First-principles data

When monoclinic Li3FeAl2O6 (space group C2/m, #12) is calculated with HSE, the computed minimum vertical gap between the valence and conduction bands is 3.82 eV.